Task: estimate the r2SCAN+rVV10 result for ZrNbMoS<sub>5</sub> (P1, no. 1).
Answer: volume per atom 18.8 Å³/atom

Task: estimate the r2SCAN result for Ti6MnGe (P-6m2).
Answer: volume per atom 16.2 Å³/atom

Task: estimate the r2SCAN+U result for Ni(BF<sub>4</sub>)F<sub>2</sub> (R-3m, no. 166).
Answer: volume per atom 10.3 Å³/atom

Task: estimate the r2SCAN+rVV10 result for TcCCl<sub>7</sub> (C2/m, no. 12).
Answer: volume per atom 23.6 Å³/atom

Q: What does r2SCAN+U give for Cu<sub>4</sub>Fe<sub>2</sub>O<sub>5</sub> (C2, no. 5)?
A: The volume per atom is 14.2 Å³/atom.

Q: What does r2SCAN give for CuSc<sub>2</sub>O<sub>4</sub> (P2<sub>1</sub>2<sub>1</sub>2<sub>1</sub>, no. 19)?
A: The volume per atom is 11.4 Å³/atom.

Task: estimate the r2SCAN+rVV10 result for Mn<sub>3</sub>SiBi<sub>2</sub> (Amm2, no. 38).
Answer: volume per atom 18.4 Å³/atom

Task: estimate the r2SCAN+U result for MgAs<sub>2</sub>O<sub>6</sub> (P-31m, no. 162).
Answer: volume per atom 10.0 Å³/atom